Formula, Symmetry, Case, Method, V/N [Å³ per atom]
Mo2Si, P-3m1, -, LDA, 14.2
Ni2AuSn2, P3m1, at 3 GPa, HSE06, 16.4
hexagonal LiBC, P6̄m2, -, PET-OMat-S (machine-learned potential), 7.7
monoclinic Bi₂Sc₆SbS₃, C2/m, -0.8% [010] uniaxial strain, r2SCAN, 21.6
Heusler InPd₂Hf, -, -, HISS, 17.5
Rh3Zn, Pmmm, -, r2SCAN+SOC, 13.6
tetragonal Ba₂SeH₂, I4/mmm, ε_biax = +0.5% in the (100) plane, r2SCAN, 24.5
tetragonal HfRb₂IBr₅, I4mm, -, MS1, 38.2
cubic Ba₂SbAsO₆, Fm3̄m, -, r2SCAN, 14.0
tetragonal HgNa₂Te₂, I4/mmm, -, PET-OMAD-S (machine-learned potential), 35.8
tetragonal Nb₂TaN₃, P4/mmm, -, r2SCAN+SOC, 12.7
trigonal IrTlTe₂, P3̄m1, -, PBEsol, 26.8